First-principles data

[PBEsol] In4SnPb3 [I-42m, no. 121] (remark: doubtful: the cell and its end members may not have kept one structure): energy of mixing from InSn and InPb in the I-4m2 structure = -3.703 meV/atom